Calculations on the initial uptake of bis(ethylcyclopentadienyl)ruthenium after the inhibitor bis(dimethylamino)dimethylsilane (100 Pa; a full layer wherever it stays) on amorphous WO3 with 4.1 OH per nm² (a model of tungsten's native oxide) versus methylated amorphous SiO2 (a model of SiOCH), with 2.8 Si-CH3 and 1.4 OH per nm² (precursor partial pressure 10 Pa) with transition-state theory on r²SCAN+rVV10 (no better than guessing on published processes) (remark: this method missed its lab check on sticking probabilities; first steps on ideal surfaces, not a film's selectivity; one patch of a glass that a learned potential made; the slab may have a lower form; this approach missed its lab check on selectivity; uptake on SiOCH may be too high; uptake on oxidised W may be too low) yield a log10 of the uptake rate on oxidised W over that on SiOCH (150 °C) of -25.9, a log10 of the uptake rate on oxidised W over that on SiOCH (250 °C) of -22.0 and a log10 of the uptake rate on oxidised W over that on SiOCH (350 °C) of -19.2.